Simulation summary

- thorium aluminum carbide (Th₃AlC) (Pm3̄m, #221): r2SCAN volume 25.8 Å^3/atom
- rubidium strontium bismuth oxide (RbSrBi₂O₆) (P4/mmm, #123): r²SCAN, for the best-conducting or the mean polarisation first plasmon energy E_p (best-conducting or mean polarisation) 1.52 eV
- rhenium aluminum germanide (ReAlGe) (P4/nmm, #129): r2SCAN ΔH_f -0.23 eV atom⁻¹
- ordered BaHf₀.₈₇₅Ti₀.₁₂₅O₃ (C2/m, #12): r2SCAN net magnetization 0.00 μ_B/atom
- Ca3AsBr3 (Pm-3m): HSE06+D3 calculated lowest direct bandgap 2.43 eV, mass per unit volume 3.63 g cm⁻³, energy relative to the most stable decomposition products 7 meV per atom
- trigonal Mg₃Sb₂: HSE06 calculated band gap E_g 0.62 eV [measured: band gap 0.82 eV (α, 298 K)]
- InSnCl3 (Cmc21): r²SCAN+rVV10 volume 29.0 Å^3/atom
- MnSbO₄ (I4₁md, #109): r²SCAN+rVV10 mass per unit volume 6.10 g cm⁻³, energy relative to the most stable decomposition products -10 meV per atom, crystal binding energy relative to isolated atoms 4.79 eV atom⁻¹